When YMg2GaGe2 [Pmc21] is calculated with r²SCAN, the unscreened intraband plasma energy is 3.53 eV, the smallest eigenvalue of the unscreened plasma frequency tensor is 3.02 eV, the lowest plasmon frequency is 14.56 eV, the absorptance averaged over the solar spectrum in the opaque limit is 40 %, the T$_{lum}$ (film thickness 10 nm) is 18 % and the spectral extent of optical hyperbolicity is 0.00 eV.
When Ni2MnIn [Fm-3m] is calculated with r²SCAN, the unscreened intraband plasma energy is 6.76 eV, the lowest plasmon frequency is 13.73 eV, the −ε$_{1}$/ε$_{2}$ at 633 nm is 0.18, the absorptance averaged over the solar spectrum in the opaque limit is 40 %, the T$_{lum}$ (film thickness 10 nm) is 36 % and the ⟨ε$_{2}$^inter⟩ (800–2500 nm) is 9.2.